formula & space group & case & functional & remark & highest Γ-point phonon frequency [cm⁻¹] \\
\hline
VRh₃ & Pm3̄m & +1.5% [111] uniaxial strain, lateral dimensions fixed & r²SCAN & without LO-TO splitting & 234 \\